Computed values

cubic Ti6IrSb (titanium iridium antimonide) in Pm-3, #200 by PBEsol → longitudinal speed of sound in a polycrystal 5.263 km/s, transverse speed of sound in a polycrystal 2.477 km/s, elastic Debye temperature 328.9 K
monoclinic La2Zn3Al intermetallic in Cm, #8 by PBEsol → longitudinal speed of sound in a polycrystal 3.902 km/s, transverse speed of sound in a polycrystal 2.241 km/s, elastic Debye temperature 266.4 K
monoclinic Mg2Cd2Hg2TeS5 in C2, #5 by PBEsol → longitudinal speed of sound in a polycrystal 3.811 km/s, transverse speed of sound in a polycrystal 1.739 km/s, elastic Debye temperature 197.9 K
half-Heusler LiMgSb in F-43m, #216 by PET-OMAD-S (machine-learned potential) → longitudinal speed of sound in a polycrystal 4.442 km/s, transverse speed of sound in a polycrystal 2.635 km/s, elastic Debye temperature 301.7 K
cubic Ba2TiSnSe6 (barium titanium tin selenide) in Fm-3m, #225 by PBEsol → longitudinal speed of sound in a polycrystal 3.865 km/s, transverse speed of sound in a polycrystal 1.975 km/s, elastic Debye temperature 219.0 K
Y2Co2RhGe in C2/m by PBEsol → longitudinal speed of sound in a polycrystal 5.096 km/s, transverse speed of sound in a polycrystal 2.535 km/s, elastic Debye temperature 337.1 K
orthorhombic TaNb3Mo3Pt intermetallic in Pmmm, #47 by PBEsol → longitudinal speed of sound in a polycrystal 5.486 km/s, transverse speed of sound in a polycrystal 2.755 km/s, elastic Debye temperature 362.7 K
cubic Co2AlSi3 (cobalt aluminum silicide) in Pn-3m, #224 by r²SCAN → longitudinal speed of sound in a polycrystal 7.505 km/s, transverse speed of sound in a polycrystal 3.867 km/s, elastic Debye temperature 548.4 K
monoclinic Sr2Zn4AlInSi2 in C2, #5 by r²SCAN → longitudinal speed of sound in a polycrystal 4.989 km/s, transverse speed of sound in a polycrystal 3.075 km/s, elastic Debye temperature 369.8 K
cubic RhAsSe in P213, #198 by PET-OMAD-S (machine-learned potential) → longitudinal speed of sound in a polycrystal 5.375 km/s, transverse speed of sound in a polycrystal 3.054 km/s, elastic Debye temperature 390.8 K
monoclinic Au2Ag8InSn intermetallic in Cm, #8 by r²SCAN → longitudinal speed of sound in a polycrystal 3.381 km/s, transverse speed of sound in a polycrystal 1.448 km/s, elastic Debye temperature 184.9 K
cubic Pb3P4 (lead phosphide) in P-43m, #215 by r²SCAN → longitudinal speed of sound in a polycrystal 3.125 km/s, transverse speed of sound in a polycrystal 1.793 km/s, elastic Debye temperature 196.1 K